Simulation summary

rhombohedral Ta$_{5}$Ti$_{3}$C$_{8}$ in R3m by N12 (remark: doubtful: it includes the strain energy of another functional's geometry) → energy of formation -0.74 eV/atom
ZrTeS4 in C2/m by MS-B86bl (remark: doubtful) → mean electron mass 0.29 m_e